Calculated properties

Q: What does transition-state theory on rev-vdW-DF2//r2SCAN+rVV10 give for the ligand transfer F* + SiCl2(CH3)2 → Cl* + SiFCl(CH3)2, which hands Cl to a top Al atom (originally bonded to 2 O and 2 F) on fluorine-passivated α-Al2O3(0001) with 10.2 fluorine atoms per nm² (lateral cell area of 1.37 nm²) (remark: r2SCAN+rVV10 missed its lab check on barriers; the starting site has a lower form)?
A: The log10 r (r in s⁻¹ per free site) from the gas phase at 1 Torr, 150 °C is 0.3, the log10 r (r in s⁻¹ per free site) from the gas phase at 1 Torr, 250 °C is 0.3, the log10 r (r in s⁻¹ per free site) from the gas phase at 1 Torr, 350 °C is 0.4, the lg(k/s⁻¹) at 150 °C, reactant already adsorbed is 6.4, the lg(k/s⁻¹) at 250 °C, reactant already adsorbed is 7.6 and the lg(k/s⁻¹) at 350 °C, reactant already adsorbed is 8.4.

Q: What does transition-state theory on optB88-vdW//r2SCAN+rVV10 (no better than guessing on published processes) give for the initial uptake of MoO2Cl2 after the inhibitor bis(dimethylamino)dimethylsilane (100 Pa; a full layer wherever it stays) on clean Mo(110) vs. amorphous Ta2O5 with 4.7 OH/nm² (P_prec = 10 Pa) (remark: r2SCAN+rVV10 missed its lab check on sticking probabilities; first steps on ideal surfaces, not a film's selectivity; one patch of a glass that a learned potential made; the slab has a lower form; this approach missed its lab check on selectivity; uptake on Mo(110) is rough)?
A: The base-10 logarithm of the uptake rate on Mo(110) relative to Ta2O5 at 250 °C is 10.2.

Q: What does r2SCAN+rVV10 give for the reaction AsH3(g) → AsH2* + H* (dissociative adsorption) at the two atoms of one dimer (bare Si and bare Si) on clean Si(001)-2×1 with a single P atom immediately beneath the site (2.36 nm² slab cell) (remark: the adsorbed state is at another site)?
A: The ZPE contribution to the surface reaction barrier E_a, referenced to the adsorbed reactant is -0.07 eV and the zero-point correction to E_ads before reaction is 0.07 eV.

Task: estimate the r2SCAN + a Boltzmann size-effect model result for Heusler InNi2Mg (Fm-3m) (orientation-averaged, single crystal, diffuse surface scattering (p = 0)) (remark: not checked against measurements; its bulk resistivity comes from a calculation that missed its lab check).
Answer: resistivity at 295 K for a film thickness of 5 nm 14.2 μΩ-cm, resistivity at 295 K for a film thickness of 10 nm 10.6 μΩ-cm, resistivity at 295 K for a film thickness of 20 nm 8.51 μΩ-cm and resistivity at 295 K for a film thickness of 50 nm 7.19 μΩ-cm

Task: estimate the RPBE + Boltzmann transport with electron-phonon scattering result for body-centered cubic Rb (remark: the same calculation in r2SCAN missed its lab check on Hall coefficients for a constant mean free path).
Answer: ordinary Hall coefficient R_0 in the weak-field limit at 295 K (negative for electron-like carriers) -6.15 ×10⁻¹⁰ m³/C and phonon-limited Hall mobility μ_H at 295 K 39 cm² V⁻¹ s⁻¹

Q: What does harmonic transition-state theory on RPBE//rev-vdW-DF2 give for the Langmuir–Hinshelwood step ZnI(a) + H(a) → Zn(a) + HI(a) on the (111) face of Cu (remark: a lower minimum lies just before the saddle; only an estimate, as no saddle converged)?
A: The log10 of the site-normalized forward rate constant in s⁻¹ at unit coverages, 200 °C is -4.2, the log10 of the site-normalized forward rate constant in s⁻¹ at unit coverages, 300 °C is -0.9 and the log10 of the site-normalized forward rate constant in s⁻¹ at unit coverages, 400 °C is 1.4.

Q: What does r2SCAN give for an O atom (bonded to 1 In and 2 Ga; 2.88 Å from the defect) at interstitial H (charge +1; as a hydroxyl; nearest metals Ga at 2.4 Å, In at 2.6 Å, Ga at 2.9 Å, In at 3.0 Å and In at 3.2 Å) in amorphous In-Ga-O with In:Ga = 1:1 (remark: such values missed their lab check; a learned potential made the glass)?
A: The ¹⁷O quadrupole coupling C_Q (eQV_zz/h) is 5.26 MHz and the asymmetry parameter η of the electric field gradient tensor is 0.36.

Q: What does HSE06 give for Vac_O-mediated Cl_O diffusion in bixbyite Sc2O3 (path: the lowest for long-range travel, charge +3) (remark: not checked against measurements)?
A: The migration barrier is 2.15 eV.

Q: What does ωB97M-V//ωB97X-D3(BJ) give for the exchange reaction Rh(CH2CHCH2)3(g) + SiH2Cl2(g) → RhH(CH2CHCH2)2(g) + SiHCl2CH2CHCH2(g) (remark: not checked against measurements)?
A: The heat of reaction ΔH at 298 K is 5.3 kJ mol⁻¹, the Gibbs free energy of reaction at 100 °C and 1 bar is -7.8 kJ mol⁻¹, the Gibbs free energy of reaction at 200 °C and 1 bar is -10.5 kJ mol⁻¹, the Gibbs free energy of reaction at 300 °C and 1 bar is -13.2 kJ mol⁻¹ and the Gibbs free energy of reaction at 400 °C and 1 bar is -15.7 kJ mol⁻¹.

Task: estimate the vdW-DF2 result for W(CO)6 adsorbed on Ru(0001), with a quarter layer of O in hcp hollows (2×2) (coverage 0.99 per nm², intact) (remark: not checked against measurements; at best metastable, as a reacted form is lower in r2SCAN+rVV10).
Answer: adsorption energy, negative when adsorption is favourable -0.03 eV

Task: estimate the HSE06 on r2SCAN geometries result for an In atom (bonded to 5 O at 2.01 to 2.38 Å) in amorphous In-Zn oxide (In:Zn = 1:1) (defect-free, quenched sample 2) (remark: such values missed their lab check, which had only other elements; a learned potential made the glass).
Answer: ¹¹⁵In NMR quadrupolar coupling parameter C_Q -409 MHz

Task: estimate the PBEsol result for interstitial Cl in PtSi (Pnma) (remark: not checked against measurements; the crystal distorts easily, so it may depend on the cell; a host atom left its site as it relaxed).
Answer: ΔE_f relative to the most stable Cl site (Pt-rich limit set by E_f = 0 for a native defect) 3.08 eV, ΔE_f relative to the most stable Cl site (Si-rich limit set by E_f = 0 for a native defect) 2.63 eV and formation energy relative to the most stable Cl site, at the midpoint of the chemical potential range 2.60 eV

Task: estimate the r2SCAN+rVV10 result for the reaction Si-C + H2 → Si-H + H-C of one molecule with one Si-C bond in amorphous SiBCN with 8% H (modelled as Si28B24N54C8H10) (at one 1.9 Å bond picked as typical, with the attacked Si bonded to 3 N and 1 C, and the leaving C to 2 B and 2 Si at angles of 99°, 107° and 119° to the bond, with the molecule beside it, before it reacts) (remark: the glass is a bond-switching model).
Answer: internuclear distance r between the attacked silicon and the leaving carbon 1.90 Å, Si–H distance (attacked atom to the molecule's attacking atom) 5.17 Å, distance between the molecule's attacking and transferred hydrogen atoms 0.75 Å and C···H distance (leaving atom to transferred atom) 5.72 Å

Task: estimate the r2SCAN+rVV10 result for the reaction N-H* + N-Hf(NMe2)3* → (N)2Hf(NMe2)2* + HNMe2 (later ligand exchange; following N-H* + Hf(NMe2)4 → N-Hf(NMe2)3* + HNMe2; the grafted Hf is bonded to one NH and one NH2 of the surface) on β-Si3N4(0001) with 6.0 NH2 and 6.0 NH per nm² (1.50 nm² cell).
Answer: d(H–N) at the TS (bond formed) 1.36 Å, transition-state interatomic distance of the N–H bond broken in the reaction 1.25 Å, transition-state interatomic distance of the Hf–N bond broken in the reaction 2.32 Å and lower bound on ν‡ (imaginary mode, absolute value) 1097 cm-1

Q: What does HSE06-D3(BJ)//r2SCAN+rVV10 give for dichlorobis(cyclopentadienyl)hafnium adsorbed on a full inhibitor layer of bis(dimethylamino)dimethylsilane (bound by SiMe2(NMe2)2 + H* → SiC4H12N* + C2H7N; 1.7 per nm²), less one molecule per cell, on OH-terminated amorphous HfO2 (6.7 OH nm⁻²) (lateral cell area: 1.19 nm²) (remark: not checked against measurements; one patch of a glass that a learned potential made)?
A: The molecular ΔE_ads (negative for binding) is -1.61 eV.

Q: What does HSE06 give for a Si vacancy defect in hafnon (HfSiO4) (total spin moment of 3 μB in the +1 charge state and 2 μB in the 0 charge state) (remark: the same atoms are lower as another defect; the spin is unsure; the carrier changes its orbital on the way; a real capture probably passes through an excited state; from an extrapolated curve; such barriers missed their lab check, and real ones can be far lower)?
A: The classical barrier to hole trapping by the defect in charge state 0, from configuration-coordinate curves is 0.00 eV.

Task: estimate the r2SCAN+rVV10 result for ferroelectric ZrO2 (space group Pca2_1) doped with yttrium at 12.5% of the cation sites in clusters of neighboring atoms and compensated by vacancies at 3.12% of the oxygen sites (supercell of Zr28Y4O62, σ_ij = 0 for all components) (remark: the polar phase is strongly distorted).
Answer: effective coordination number of yttrium 6.6, average bond distance of Y to its bonded neighbors 2.273 Å, effective coordination number of zirconium 6.5, average bond distance of Zr to its bonded neighbors 2.143 Å, effective coordination number of oxygen 3.4 and average bond distance of O to its bonded neighbors 2.155 Å

Task: estimate the r2SCAN-D4/SMD//B3LYP-D4 result for the aqueous cleavage of the Sn-O bond of Sn(OH)3-OSn(OH)3 (a cluster model of SnO2) by HF2⁻ with NH4⁺ (3 further explicit waters, etchant at 1 mol/L, its parts already together, a path on which the metal first binds the new group) (remark: this method missed its lab check; includes the metal's uptake of water; the metal may hold too few waters; forms with a further bridge, which can be much lower, were left out).
Answer: Gibbs free energy change from the separated reactants to the product complex at 25 °C -111.5 kJ mol⁻¹

Task: estimate the RPBE//rev-vdW-DF2 result for the reaction NiO(EtCp)* → NiO* + (EtCp)* on Ni(111) (remark: this method puts whole depositions too far uphill).
Answer: ΔE_rxn (species adsorbed separately) 0.82 eV

Task: estimate the PBE0-D3(BJ) result for gaseous Mg(acac)2(PH3) (acac: acetylacetonato).
Answer: dipole moment 0.97 D, E_HOMO -6.51 eV, computed H-L gap 5.33 eV, zero-point vibrational energy 660.2 kJ mol⁻¹, entropy at 298 K and standard pressure 650 J/(mol K) and harmonic frequency of the mode with the highest IR intensity 1654 cm-1

Task: estimate the RPBE result for N2 adsorbed on bare NiAl(110) (coverage 1.08 per nm², intact).
Answer: length of the shortest adsorbate-to-surface N-Ni bond 1.88 Å

Task: estimate the r2SCAN-D4//ωB97X-D3(BJ) result for gaseous Ni(CO)(PF3) (name: carbonyl(trifluorophosphine)nickel) (remark: not checked against measurements; the double hybrid and the other functionals disagree).
Answer: IE_v 8.45 eV, ionization energy (adiabatic) 8.07 eV, vertical electron affinity (VEA) 0.71 eV, adiabatic electron affinity EA_ad 0.94 eV and E(neutral) − E(anion) at the anion's equilibrium geometry 1.24 eV

Q: What does r2SCAN-D4/SMD//B3LYP-D4 with no outer waters give for the aqueous conversion of [Hf(C6H5O7)(OH)2(H2O)2]⁻ (capped octahedral, singlet, ligand bound by 1 alcohol O and 2 carboxyl O, protonated at carboxyl O) to [Hf(C6H6O7)(OH)3(H2O)]⁻ (octahedral, singlet, ligand bound by 1 alcohol O and 1 carboxyl O, protonated at carboxyl O ×2) (balanced by liquid water; ligand, in any protonation state: citrate) (remark: not checked against measurements)?
A: The standard Gibbs energy change at 25 °C is 5.3 kJ mol⁻¹.

Q: What does RPBE on rescaled r2SCAN geometries (VASP) give for Nb on Al's site at the coherent twin boundary on (111) in Al3Sc (Pm-3m) (a mirror twin) (remark: not checked against measurements; the reference site may not be converged)?
A: The E_seg at the site nearest the fault plane, negative for binding is -0.027 eV and the segregation energy at the lowest-energy site near the fault (negative = bound) is -0.049 eV.